DFT results

HSE06@PBE gives KAgBr₂(101̄0) (P3̄m1) (14.7 Å thick film) a computed band gap of 3.4 eV. r²SCAN gives a freestanding sheet of Zr₂TiSnS₅Se₃ (remark: doubtful: it includes the strain energy of another functional's geometry) an energy of mixing from Zr2Sn2S5Se3 and Zr2Ti2S5Se3 as such sheets of 9.108 meV/atom. GGA-PBE gives Sc₂Al₃In₃O₁₂ (R3) (remark: doubtful: it includes the strain energy of another functional's geometry) a formation energy of -2.5 eV per atom. GGA-PBE predicts that In2Ga5As7 (P1) has a lattice constant a of 4.155 Å, a lattice constant b of 7.204 Å and a lattice constant c of 12.50 Å.